| Compound | Space group | Theory | Result |
|---|---|---|---|
| LaAgSbO | P4/nmm, tetragonal | r2SCAN | ρλ figure of merit along the worst transport axis 772 ×10⁻¹⁶ Ω m² |
| AcGaHfO5 | C2/c | r2SCAN | formation energy from the elements -3.27 eV per atom |
| SrMgAu5 | I-4m2, tetragonal | r2SCAN | magnitude of e²qQ/h at the Mg site 6.02 MHz; highest pure quadrupole resonance frequency of magnesium 1.80 MHz |
| VWP2 | P-3m1, trigonal | r2SCAN | density of states at the Fermi level 0.47 per eV per atom |
| LaCrGa5 | P4/mmm, tetragonal | r2SCAN | magnetic moment per atom 0.00 μB/atom |
| ordered Ba0.5Ca0.5Au2Sn | R-3m, rhombohedral | r2SCAN | real dielectric function ε_1(633 nm) -13; ε″(633 nm) 15 |
| CoRu5Al6 | Immm, orthorhombic | r2SCAN | ρλ figure of merit along the worst transport axis 10.4 ×10⁻¹⁶ Ω m² |
| Zr4InC2S | P-6m2, hexagonal | r2SCAN | Im ε_inter at ħω = 0.5 eV 41; Im ε_inter at ħω = 0.75 eV 36; Im ε_inter at ħω = 1 eV 36; Im ε_inter at ħω = 1.25 eV 26; Im ε_inter at ħω = 1.5 eV 18; Im ε_inter at ħω = 2 eV 16 |